First-principles data

the Bethe-Salpeter equation for an X-ray absorption spectrum (on r2SCAN's bands) run on CNOF5 [P1] finished: BSE-calculated cross-section σ at the first peak of the nitrogen K-edge NEXAFS spectrum = 8.192 Mb
B3LYP run on ZnWN2 [P-6m2] finished: volume = 11.8 Å^3/atom
r2SCAN+rVV10 run on Ca2PdTe [R-3m] finished: lowest optical phonon frequency = 80 cm⁻¹, ω_max(Γ) with LO–TO splitting = 229 cm⁻¹
DFT-r2SCAN run on Cu3ZnS8 [R-3] finished: volume = 16.5 Å^3/atom